Task: estimate the r2SCAN result for interstitial N next to a vacancy of Si in OsSi (Pm-3m).
Answer: point-defect relaxation volume from a 216-site supercell calculation 1.3 Å³, nearest defect atom–Si distance 1.72 angstrom, d(N–vac) 1.60 angstrom and Bader charge of the N defect atom -1.60 e